Computed values

cesium(100) surface [Fm-3m, no. 225], terminated by half a layer of Cs, with Cs beneath; r2SCAN; perpendicular relaxation of the outermost cesium atoms away from the slab's central plane -0.12 angstrom
PtSi3Y2(20-21) surface [P6/mmm, no. 191], PtSi3-terminated, with 4 Y beneath; r2SCAN; perpendicular relaxation of the outermost silicon atoms away from the slab's central plane -0.05 angstrom; perpendicular relaxation of the outermost platinum atoms away from the slab's central plane -0.39 angstrom
hexagonal perovskite barium nickelate(11-20) surface, O-terminated, with BaNiO beneath; r2SCAN+U; perpendicular relaxation of the outermost oxygen atoms away from the slab's central plane -0.15 angstrom
CdCN2 [R-3m], (11-20) surface, ending in CdCN2 over CdCN2; r2SCAN; perpendicular relaxation of the outermost nitrogen atoms away from the slab's central plane -0.04 angstrom; perpendicular relaxation of the outermost cadmium atoms away from the slab's central plane -0.16 angstrom; perpendicular relaxation of the outermost carbon atoms away from the slab's central plane -0.02 angstrom
LaO6RhSr3(10-11) surface [R-3c, no. 167], terminated by half a layer of Rh, with O beneath; r2SCAN; perpendicular relaxation of the outermost rhodium atoms away from the slab's central plane -0.22 angstrom
rock-salt zinc oxide(210) surface [Fm-3m, no. 225], ZnO-terminated, with ZnO beneath; r2SCAN; perpendicular relaxation of the outermost zinc atoms away from the slab's central plane -0.12 angstrom; perpendicular relaxation of the outermost oxygen atoms away from the slab's central plane -0.02 angstrom
C3Ca4N2Ni3(100) surface [C2/m, no. 12], Ca-terminated, with N beneath; r2SCAN; perpendicular relaxation of the outermost calcium atoms away from the slab's central plane -0.43 angstrom
CuLaPd(0001) surface [P-6m2, no. 187], terminated by half a layer of La, with PdCu beneath; r2SCAN; perpendicular relaxation of the outermost lanthanum atoms away from the slab's central plane -0.37 angstrom